Task: estimate the SevenNet-0 (machine-learned potential) result for Zn substituting for Al (site 4 of 5) in LiCuAl10O16 (P2/m) (1 in 10).
Answer: substitutional energy 3.18 eV

Task: estimate the HSE06@PBE result for GeSnO4 (Cmmm).
Answer: calculated largest gap near E_F 2.767 eV and calculated energy of the lowest unoccupied state relative to the highest occupied state 2.767 eV

Task: estimate the DFT-PBE result for the (0001) surface of hcp Sc (P63/mmc) (10.2 Å film) (remark: doubtful: it includes the strain energy of another functional's geometry).
Answer: surface energy γ 1.28 J/m^2

Task: estimate the HSE06@PBE result for an isolated sheet of Sb4S3Se3 (Pmc2_1) (2 layers thick) (remark: doubtful).
Answer: conduction band minimum below the vacuum level 4.18 eV

Q: What does DFT-r2SCAN give for SnSiGeN4 (Pm)?
A: The calculated bandgap is 2.22 eV.

Task: estimate the RPBE+D3 result for Li3NaC2O6 (C2/m) (remark: doubtful: it includes the strain energy of another functional's geometry).
Answer: enthalpy of mixing ΔH_mix from the C2/m end members Na2CO3 and Li2CO3 53.80 meV/atom

Q: What does DFT-PBE give for La2Li2KCs3Cl12 (P-4m2)?
A: The enthalpy of mixing ΔH_mix from the Fm-3m end members Cs2LiLaCl6 and K2LiLaCl6 is 0.460 meV/atom.

Q: What does MACE-MPA-0+D3(BJ) (machine-learned potential) give for Ca3H2I4 (I4/mmm)?
A: The volume is 37.4 Å³/atom.